Relaxed structures from a DFT study of the etch step (*Ge)GeF3 + Br(g) → *Ge• + GeBrF3(g) (Br• breaking the last Ge-Ge back bond; once the site has reacted with 2 F2) on Ge(100)-(2×1), with one F on each dimer atom

They can include metastable forms and reference structures, such as a clean host or a free molecule. Learned potentials proposed many of the starting structures, and made any amorphous part.

A slab (10 F, 56 Ge and 16 H atoms), relaxed in r2SCAN+rVV10 with the first 32 atoms held:
82
Lattice="11.3135 0 0 0 11.3135 0 0 0 25" pbc="T T F"
H 3.677 0.849 6.007
H 9.331 0.846 6
H 4.808 1.98 6.007
H 10.467 1.982 6
H 0.846 3.674 6
H 6.505 3.677 6.007
H 1.982 4.811 6
H 7.637 4.808 6.007
H 3.674 6.503 6
H 9.334 6.505 6.007
H 4.811 7.639 6
H 10.465 7.637 6.007
H 0.849 9.334 6.007
H 6.503 9.331 6
H 1.98 10.465 6.007
H 7.639 10.467 6
Ge 2.828 0 6.937
Ge 8.485 0 6.937
Ge 0 2.828 6.937
Ge 5.657 2.828 6.937
Ge 2.828 5.657 6.937
Ge 8.485 5.657 6.937
Ge 0 8.485 6.937
Ge 5.657 8.485 6.937
Ge 1.414 1.414 8.352
Ge 7.071 1.414 8.352
Ge 4.243 4.243 8.352
Ge 9.899 4.243 8.352
Ge 1.414 7.071 8.352
Ge 7.071 7.071 8.352
Ge 4.243 9.899 8.352
Ge 9.899 9.899 8.352
Ge 11.299 0.014 9.764
Ge 2.825 2.84 9.753
Ge 8.511 2.802 9.758
Ge 0.005 5.645 9.753
Ge 5.631 5.682 9.758
Ge 2.844 8.47 9.765
Ge 8.474 8.489 9.753
Ge 5.668 11.309 9.753
Ge 4.253 1.424 11.126
Ge 7.072 4.242 11.081
Ge 9.891 7.062 11.126
Ge 1.415 9.9 11.117
Ge 9.903 1.41 11.247
Ge 1.415 4.243 11.192
Ge 4.24 7.075 11.248
Ge 7.071 9.898 11.192
Ge 2.835 0.006 12.498
Ge 5.685 2.857 12.497
Ge 8.458 5.628 12.497
Ge 11.31 8.48 12.499
Ge 0.035 2.84 12.66
Ge 2.797 5.643 12.661
Ge 5.671 8.518 12.662
Ge 8.473 11.28 12.66
Ge 1.458 1.36 14.025
Ge 6.984 1.41 13.979
Ge 4.242 4.155 13.983
Ge 9.903 4.328 13.98
Ge 1.373 7.125 14.024
Ge 7.16 7.073 13.982
Ge 4.19 9.942 14.024
Ge 9.956 9.857 14.025
Ge 8.606 2.707 15.237
Ge 5.534 5.781 15.24
Ge 5.122 0.505 15.276
Ge 3.335 2.292 15.275
Ge 10.809 6.192 15.274
Ge 9.024 7.979 15.274
Ge 2.304 9.011 15.258
Ge 0.527 10.789 15.259
F 9.816 1.495 15.624
F 4.319 6.997 15.604
F 8.068 3.245 16.777
F 6.054 5.264 16.792
F 5.619 0.082 16.879
F 2.911 2.783 16.88
F 11.235 5.693 16.876
F 8.529 8.402 16.878
F 2.621 8.695 16.927
F 0.214 11.105 16.929

A slab (10 F, 56 Ge and 16 H atoms), relaxed in r2SCAN+rVV10 with the first 32 atoms held:
82
Lattice="11.3135 0 0 0 11.3135 0 0 0 25" pbc="T T F"
H 3.677 0.849 6.007
H 9.331 0.846 6
H 4.808 1.98 6.007
H 10.467 1.982 6
H 0.846 3.674 6
H 6.505 3.677 6.007
H 1.982 4.811 6
H 7.637 4.808 6.007
H 3.674 6.503 6
H 9.334 6.505 6.007
H 4.811 7.639 6
H 10.465 7.637 6.007
H 0.849 9.334 6.007
H 6.503 9.331 6
H 1.98 10.465 6.007
H 7.639 10.467 6
Ge 2.828 0 6.937
Ge 8.485 0 6.937
Ge 0 2.828 6.937
Ge 5.657 2.828 6.937
Ge 2.828 5.657 6.937
Ge 8.485 5.657 6.937
Ge 0 8.485 6.937
Ge 5.657 8.485 6.937
Ge 1.414 1.414 8.352
Ge 7.071 1.414 8.352
Ge 4.243 4.243 8.352
Ge 9.899 4.243 8.352
Ge 1.414 7.071 8.352
Ge 7.071 7.071 8.352
Ge 4.243 9.899 8.352
Ge 9.899 9.899 8.352
Ge 11.292 0.021 9.766
Ge 2.826 2.838 9.758
Ge 8.51 2.804 9.762
Ge 0.006 5.642 9.751
Ge 5.635 5.678 9.759
Ge 2.841 8.472 9.758
Ge 8.476 8.487 9.758
Ge 5.672 11.308 9.751
Ge 4.264 1.423 11.127
Ge 7.072 4.241 11.095
Ge 9.89 7.05 11.127
Ge 1.412 9.901 11.107
Ge 1.401 4.232 11.194
Ge 4.237 7.076 11.235
Ge 7.082 9.913 11.193
Ge 9.898 1.415 11.259
Ge 2.835 0.006 12.485
Ge 5.686 2.856 12.516
Ge 8.457 5.628 12.516
Ge 11.308 8.478 12.485
Ge 2.781 5.652 12.639
Ge 5.661 8.533 12.639
Ge 0.018 2.847 12.683
Ge 8.467 11.295 12.683
Ge 1.463 1.354 14.013
Ge 6.991 1.432 14.03
Ge 4.206 4.169 13.964
Ge 9.882 4.323 14.03
Ge 1.366 7.124 14.011
Ge 7.144 7.108 13.964
Ge 4.189 9.948 14.011
Ge 9.96 9.851 14.013
F 9.916 1.398 15.236
Ge 5.745 5.569 15.197
Ge 2.309 9.004 15.245
Ge 5.112 0.508 15.277
Ge 3.329 2.293 15.268
Ge 8.654 2.66 15.322
Ge 10.805 6.201 15.277
Ge 9.02 7.984 15.268
Ge 0.527 10.786 15.253
F 6.892 4.424 15.905
F 4.997 6.316 16.557
F 5.564 0.075 16.891
F 2.907 2.78 16.875
F 11.238 5.749 16.891
F 8.534 8.407 16.875
F 2.741 8.574 16.865
F 0.204 11.109 16.92
F 8.554 2.76 17.025

A slab (12 F, 56 Ge and 16 H atoms), relaxed in r2SCAN+rVV10 with the first 32 atoms held:
84
Lattice="11.3135 0 0 0 11.3135 0 0 0 25" pbc="T T F"
H 3.677 0.849 6.007
H 9.331 0.846 6
H 4.808 1.98 6.007
H 10.467 1.982 6
H 0.846 3.674 6
H 6.505 3.677 6.007
H 1.982 4.811 6
H 7.637 4.808 6.007
H 3.674 6.503 6
H 9.334 6.505 6.007
H 4.811 7.639 6
H 10.465 7.637 6.007
H 0.849 9.334 6.007
H 6.503 9.331 6
H 1.98 10.465 6.007
H 7.639 10.467 6
Ge 2.828 0 6.937
Ge 8.485 0 6.937
Ge 0 2.828 6.937
Ge 5.657 2.828 6.937
Ge 2.828 5.657 6.937
Ge 8.485 5.657 6.937
Ge 0 8.485 6.937
Ge 5.657 8.485 6.937
Ge 1.414 1.414 8.352
Ge 7.071 1.414 8.352
Ge 4.243 4.243 8.352
Ge 9.899 4.243 8.352
Ge 1.414 7.071 8.352
Ge 7.071 7.071 8.352
Ge 4.243 9.899 8.352
Ge 9.899 9.899 8.352
Ge 5.661 0.016 9.739
Ge 11.29 0.019 9.765
Ge 2.831 2.84 9.759
Ge 8.506 2.802 9.762
Ge 0.009 5.639 9.769
Ge 5.637 5.672 9.761
Ge 2.842 8.463 9.757
Ge 8.478 8.488 9.753
Ge 4.255 1.425 11.142
Ge 7.058 4.224 11.103
Ge 9.861 7.036 11.144
Ge 1.405 9.886 11.098
Ge 1.442 4.243 11.216
Ge 4.253 7.08 11.235
Ge 7.103 9.961 11.152
Ge 9.899 1.419 11.255
Ge 5.702 2.829 12.548
Ge 8.417 5.603 12.549
Ge 11.303 8.461 12.48
Ge 2.815 11.305 12.476
Ge 5.658 8.612 12.56
Ge 0.027 2.849 12.661
Ge 2.827 5.668 12.691
Ge 8.472 11.301 12.695
Ge 7.147 7.24 13.897
Ge 1.391 1.294 13.988
Ge 4.18 4.085 13.999
Ge 9.889 4.298 14.017
Ge 1.352 7.113 14.02
Ge 9.946 9.815 14.012
Ge 4.187 9.947 13.991
Ge 6.992 1.408 14.078
F 5.72 6.67 14.888
Ge 3.243 2.201 15.229
Ge 2.322 8.984 15.228
Ge 5.08 0.491 15.295
F 9.91 1.361 15.325
Ge 8.683 2.652 15.329
Ge 10.795 6.171 15.284
Ge 9.017 7.964 15.304
Ge 0.512 10.733 15.255
F 7.304 4.855 15.56
Ge 5.57 4.685 15.895
F 5.743 3.068 16.568
F 2.803 2.804 16.795
F 2.787 8.533 16.834
F 11.241 5.719 16.892
F 8.54 8.421 16.901
F 0.214 11.066 16.924
F 5.501 11.308 16.894
F 8.571 2.901 17.015
F 5.238 5.616 17.273

A slab (12 F, 56 Ge and 16 H atoms), relaxed in r2SCAN+rVV10 with the first 32 atoms held:
84
Lattice="11.3135 0 0 0 11.3135 0 0 0 27.5" pbc="T T F"
H 3.677 0.849 6.007
H 9.331 0.846 6
H 4.808 1.98 6.007
H 10.467 1.982 6
H 0.846 3.674 6
H 6.505 3.677 6.007
H 1.982 4.811 6
H 7.637 4.808 6.007
H 3.674 6.503 6
H 9.334 6.505 6.007
H 4.811 7.639 6
H 10.465 7.637 6.007
H 0.849 9.334 6.007
H 6.503 9.331 6
H 1.98 10.465 6.007
H 7.639 10.467 6
Ge 2.828 0 6.937
Ge 8.485 0 6.937
Ge 0 2.828 6.937
Ge 5.657 2.828 6.937
Ge 2.828 5.657 6.937
Ge 8.485 5.657 6.937
Ge 0 8.485 6.937
Ge 5.657 8.485 6.937
Ge 1.414 1.414 8.352
Ge 7.071 1.414 8.352
Ge 4.243 4.243 8.352
Ge 9.899 4.243 8.352
Ge 1.414 7.071 8.352
Ge 7.071 7.071 8.352
Ge 4.243 9.899 8.352
Ge 9.899 9.899 8.352
Ge 5.661 0.016 9.739
Ge 11.29 0.018 9.765
Ge 2.831 2.839 9.759
Ge 8.506 2.802 9.762
Ge 0.009 5.639 9.769
Ge 5.637 5.672 9.761
Ge 2.842 8.463 9.756
Ge 8.478 8.488 9.753
Ge 4.256 1.425 11.142
Ge 7.058 4.224 11.102
Ge 9.862 7.036 11.144
Ge 1.404 9.886 11.097
Ge 1.442 4.243 11.216
Ge 4.253 7.08 11.235
Ge 7.103 9.961 11.151
Ge 9.899 1.419 11.255
Ge 5.702 2.829 12.547
Ge 8.417 5.603 12.548
Ge 11.304 8.46 12.481
Ge 2.815 11.305 12.475
Ge 5.658 8.613 12.559
Ge 0.027 2.849 12.66
Ge 2.827 5.668 12.691
Ge 8.473 11.301 12.694
Ge 7.147 7.24 13.895
Ge 1.391 1.295 13.987
Ge 4.181 4.085 13.997
Ge 9.889 4.298 14.016
Ge 1.354 7.113 14.021
Ge 9.946 9.815 14.012
Ge 4.187 9.948 13.99
Ge 6.993 1.408 14.077
F 5.718 6.67 14.885
Ge 3.244 2.201 15.228
Ge 2.323 8.985 15.227
Ge 5.08 0.491 15.294
F 9.91 1.362 15.326
Ge 8.683 2.652 15.328
Ge 10.795 6.171 15.283
Ge 9.017 7.964 15.304
Ge 0.512 10.734 15.254
F 7.303 4.862 15.562
Ge 5.569 4.689 15.891
F 5.743 3.072 16.565
F 2.802 2.803 16.794
F 2.788 8.536 16.833
F 11.241 5.718 16.892
F 8.541 8.42 16.9
F 0.214 11.065 16.923
F 5.499 11.31 16.894
F 8.57 2.904 17.014
F 5.227 5.621 17.266

A slab (1 Br, 12 F, 56 Ge and 16 H atoms, net moment 1 μB), relaxed in r2SCAN+rVV10 with the first 32 atoms held:
85
Lattice="11.3135 0 0 0 11.3135 0 0 0 27.5" pbc="T T F"
H 3.677 0.849 6.007
H 9.331 0.846 6
H 4.808 1.98 6.007
H 10.467 1.982 6
H 0.846 3.674 6
H 6.505 3.677 6.007
H 1.982 4.811 6
H 7.637 4.808 6.007
H 3.674 6.503 6
H 9.334 6.505 6.007
H 4.811 7.639 6
H 10.465 7.637 6.007
H 0.849 9.334 6.007
H 6.503 9.331 6
H 1.98 10.465 6.007
H 7.639 10.467 6
Ge 2.828 0 6.937
Ge 8.485 0 6.937
Ge 0 2.828 6.937
Ge 5.657 2.828 6.937
Ge 2.828 5.657 6.937
Ge 8.485 5.657 6.937
Ge 0 8.485 6.937
Ge 5.657 8.485 6.937
Ge 1.414 1.414 8.352
Ge 7.071 1.414 8.352
Ge 4.243 4.243 8.352
Ge 9.899 4.243 8.352
Ge 1.414 7.071 8.352
Ge 7.071 7.071 8.352
Ge 4.243 9.899 8.352
Ge 9.899 9.899 8.352
Ge 5.659 0.018 9.732
Ge 11.283 0.017 9.768
Ge 8.505 2.805 9.757
Ge 2.829 2.854 9.763
Ge 0.014 5.638 9.769
Ge 5.621 5.674 9.763
Ge 2.838 8.46 9.754
Ge 8.484 8.493 9.755
Ge 4.256 1.432 11.131
Ge 7.043 4.217 11.09
Ge 1.411 9.876 11.109
Ge 7.1 9.96 11.144
Ge 1.452 4.268 11.238
Ge 9.869 7.023 11.155
Ge 4.22 7.069 11.247
Ge 9.909 1.432 11.254
Ge 2.814 0.011 12.462
Ge 5.701 2.82 12.543
Ge 8.396 5.596 12.529
Ge 11.294 8.465 12.496
Ge 5.635 8.608 12.528
Ge 0.04 2.866 12.659
Ge 8.477 11.308 12.665
Ge 2.819 5.673 12.771
Ge 7.117 7.242 13.857
Ge 4.174 9.945 13.95
Ge 1.416 1.326 13.987
Ge 4.212 4.068 14.041
Ge 9.877 4.308 13.987
Ge 9.948 9.834 14.009
Ge 7.004 1.4 14.06
Ge 1.608 6.822 14.656
F 5.73 6.664 14.889
Ge 0.495 10.782 15.238
Ge 5.11 0.447 15.269
F 9.922 1.365 15.287
Ge 3.292 2.159 15.257
Ge 8.689 2.657 15.301
Ge 10.633 6.189 15.339
Ge 8.942 8.021 15.271
Ge 2.327 9.078 15.28
F 7.349 4.795 15.444
Ge 5.634 4.672 15.91
Br 2.52 5.642 16.51
F 5.777 3.046 16.574
F 2.864 2.547 16.889
F 8.438 8.487 16.855
F 2.885 8.985 16.92
F 0.186 11.089 16.909
F 5.56 11.247 16.853
F 8.584 2.892 16.989
F 10.675 5.682 16.995
F 5.583 5.603 17.328

A slab (9 F, 55 Ge and 16 H atoms, net moment 1 μB), relaxed in r2SCAN+rVV10 with the first 32 atoms held:
80
Lattice="11.3135 0 0 0 11.3135 0 0 0 27.5" pbc="T T F"
H 3.677 0.849 6.007
H 9.331 0.846 6
H 4.808 1.98 6.007
H 10.467 1.982 6
H 0.846 3.674 6
H 6.505 3.677 6.007
H 1.982 4.811 6
H 7.637 4.808 6.007
H 3.674 6.503 6
H 9.334 6.505 6.007
H 4.811 7.639 6
H 10.465 7.637 6.007
H 0.849 9.334 6.007
H 6.503 9.331 6
H 1.98 10.465 6.007
H 7.639 10.467 6
Ge 2.828 0 6.937
Ge 8.485 0 6.937
Ge 0 2.828 6.937
Ge 5.657 2.828 6.937
Ge 2.828 5.657 6.937
Ge 8.485 5.657 6.937
Ge 0 8.485 6.937
Ge 5.657 8.485 6.937
Ge 1.414 1.414 8.352
Ge 7.071 1.414 8.352
Ge 4.243 4.243 8.352
Ge 9.899 4.243 8.352
Ge 1.414 7.071 8.352
Ge 7.071 7.071 8.352
Ge 4.243 9.899 8.352
Ge 9.899 9.899 8.352
Ge 11.297 0.018 9.762
Ge 2.825 2.84 9.757
Ge 8.506 2.806 9.76
Ge 0.015 5.64 9.755
Ge 5.635 5.679 9.759
Ge 2.843 8.469 9.762
Ge 8.473 8.49 9.751
Ge 5.669 11.308 9.759
Ge 4.256 1.434 11.132
Ge 7.061 4.233 11.093
Ge 9.898 7.065 11.113
Ge 1.416 9.905 11.109
Ge 9.902 1.413 11.246
Ge 1.426 4.239 11.21
Ge 4.229 7.064 11.242
Ge 7.075 9.894 11.201
Ge 2.822 0.02 12.492
Ge 5.653 2.888 12.534
Ge 8.47 5.63 12.478
Ge 11.307 8.49 12.488
Ge 0.029 2.841 12.67
Ge 2.827 5.633 12.691
Ge 5.638 8.521 12.656
Ge 8.473 11.288 12.665
Ge 7.182 7.109 13.942
Ge 1.468 1.377 14.035
Ge 6.979 1.42 13.973
Ge 9.895 4.334 13.983
Ge 1.369 7.126 13.999
Ge 9.955 9.858 14.025
Ge 4.183 9.964 14.014
Ge 4.311 4.239 14.077
F 6.208 6.026 14.955
Ge 8.548 2.76 15.244
Ge 2.301 9.01 15.233
Ge 5.122 0.518 15.275
Ge 3.363 2.324 15.276
Ge 10.817 6.195 15.271
Ge 9.034 7.982 15.299
Ge 0.525 10.799 15.273
F 9.734 1.587 15.785
F 7.884 3.417 16.692
F 2.745 8.559 16.848
F 5.617 0.062 16.872
F 2.892 2.698 16.901
F 11.257 5.704 16.872
F 8.567 8.415 16.907
F 0.199 11.081 16.946

A molecule (1 Br, 3 F and 1 Ge atoms), relaxed in r2SCAN+rVV10:
5
pbc="F F F"
Ge 0.04 -0.043 -0.029
F 0.783 -1.071 1.099
F -0.779 -1.035 -1.136
F 1.285 0.73 -0.886
Br -1.329 1.419 0.952
